Simulation summary

Crystal & Case & Method & Remark & Length of the new H-O bond in the product [Å] \\
\hline
amorphous SiO$_{2}$ with 4.1 OH per 100 Å² of surface & reaction C5H13O2Si* + H2 → C5H14O2Si + H* at a full inhibitor layer of trimethoxy(propyl)silane (bound by Si(nPr)(OMe)3 + H* → SiC5H13O2* + CH4O; 2.8 per nm²), simulation cell cross-section 1.45 nm² & r2SCAN+rVV10 & one patch of a glass that a learned potential made; the slab has a lower form & 0.96 \\